First-principles data

According to GGA-PBEsol, the (010) facet of LaAu [Cmcm] (11.4 Å film) has a density of states within about 0.2 eV of the Fermi level of 1.020 states/eV per atom.
At the PBE+D3 level, the (100) surface of CsLiBr2 [P4/nmm] (13.1 Å film) shows a calculated band gap of 4.2 eV.
According to RPBE+D3, the neutral S_Cu defect in Li5CuO2S [P4/mmm] (36-atom cell, from the pure elements) (remark: doubtful: it includes the strain energy of another functional's geometry) has a formation energy of 1.4 eV.
At the PET-MAD-S 1.6 (machine-learned potential) level, MgLu2 [R32] shows a formation energy of 0.0 eV/atom.